DFT results

Formula, Space group, System, Method, Result
GaIn2AgSc4, "R-3m, #166", "(10-10) slab, 7.0 Å film", optPBE-vdW, DOS near E_F (about ±0.2 eV) 0.951 states/eV per atom
Sc2Bi2Sb2Te9, Cm, -, MACE-MPA-0+D3(BJ) (machine-learned potential), bulk modulus B_0 30 GPa
Al4ScY5, "P4/mmm, #123", "(110) slab, 10.1 Å film", BEEF-vdW, work function Φ 3.55 eV
BaCu2Si, Pmmn, "(010) surface, 13.1 Å film", HSE06, DOS near E_F (about ±0.2 eV) 0.246 states/eV per atom